Compound & Symmetry & Case & Functional & Remark & Result \\
\hline
10H-silicon carbide & P3m1 & - & TASK & - & computed excess of the least direct gap over the band gap in TASK 1.23 eV \\
In4Te2S & Pnnm & temperature: 300, bands: hse06, carriers: electrons, doping: 19 & AMSET without the carriers' screening of phonons (r2SCAN's bands fitted to HSE06's, with spin-orbit coupling) & - & Seebeck coefficient with 10¹⁹ electrons per cm³ at 300 K by AMSET -218 μV/K; peak power factor with electrons at 300 K by AMSET 9.9 μW/(cm K²); peak power factor with electrons at 300 K by AMSET along the best axis 14.2 μW/(cm K²); ratio of the best axis's peak power factor with electrons at 300 K by AMSET to the worst axis's at that doping 2.9; peak figure of merit with electrons at 300 K for an assumed lattice 0.23 \\
Ba4Al6WO16 & I-4m2 & temperature: 300 & Boltzmann equation in PET-MAD, on a structure that the potential relaxed and DFT didn't & - & share of the lattice thermal conductivity that is tunnelling between modes at 300 K by the Boltzmann equation in a learned potential 25.91 %; share of the heat-carrying phonons' scattering that is by four-phonon collisions at 300 K by the Boltzmann equation in a learned potential 8.3 %; free path beyond which half of the heat is carried at 300 K by the Boltzmann equation in a learned potential 3.3 nm; lattice thermal conductivity along a at 300 K by the Boltzmann equation in a learned potential 1.98 W/(m K); lattice thermal conductivity along b at 300 K by the Boltzmann equation in a learned potential 1.98 W/(m K); lattice thermal conductivity along c at 300 K by the Boltzmann equation in a learned potential 1.90 W/(m K) \\
PtSi2As2 & P2_1/c & - & r2SCAN+rVV10 & - & volume 18.2 Å³ per atom \\
scandium disilicate (Sc2Si2O7) & P2_1/c & (010) slab & r2SCAN+rVV10 & - & ionization potential 7.65 eV \\
Ta6C5 & R-3m & - & r2SCAN+D4 & - & formation energy -0.72 eV per atom \\
Ca3Al6N8 & Pbam & - & r2SCAN meta-GGA & - & bulk modulus 143 GPa \\
HfIrBeGa & F-43m & - & HSE06 hybrid DFT & - & computed least direct gap 1.12 eV; density 12.76 g/cm³ \\
Ni11O12 & P3_112 & - & r2SCAN+U & - & bulk modulus 188 GPa \\
ScHf3B2BiS & P3m1 & - & r2SCAN meta-GGA & - & net magnetic moment 0.00 μB per atom \\
silicon ditelluride (SiTe2) & R-3m & - & r2SCAN+D4 & - & shear modulus 9 GPa; Young's modulus 25 GPa \\
GdFeNiCu & R3m & - & r2SCAN meta-GGA & - & formation energy -0.12 eV per atom \\
Pt8Te & I4/mmm & - & r2SCAN meta-GGA & - & share of sunlight that a flat surface absorbs 28 %; transmittance of daylight through a film 10 nm thick 15 %; plasmonic quality −ε1/ε2 at 633 nm 0.59; reflectance at 633 nm 72 %; contrast of the reflectance between polarisations at 633 nm 0 points \\
Cd2GaAsS2 & Cmc2_1 & bands: hse06, direction: fastest, kelvin: 300, field: 100, length: 50, height: 1.34 & ensemble Monte Carlo (on r2SCAN's valleys corrected by HSE06, with an input set by hand) & with an input chosen by hand & maximum drift velocity of electrons 2.09 10⁷ cm/s; field at which electrons reach 90% of their maximum velocity 20 kV/cm; field at the electrons' peak velocity 28 kV/cm; fall of the electrons' velocity between the field of its maximum and twice that field 31 %; drift velocity of electrons at 100 kV/cm 0.97 10⁷ cm/s; mean energy of electrons at 100 kV/cm 1.232 eV \\
Sr4Ga10Sn13(110) surface & I-43m & - & r2SCAN meta-GGA & - & surface energy 0.59 J/m² \\
BaCoTeO6 & P312 & - & r2SCAN+U & - & free path beyond which half of the heat is carried at 300 K by the Boltzmann equation in r2SCAN+U 27.4 nm; share of the heat-carrying phonons' scattering that is by four-phonon collisions at 300 K by the Boltzmann equation in r2SCAN+U 3.0 % \\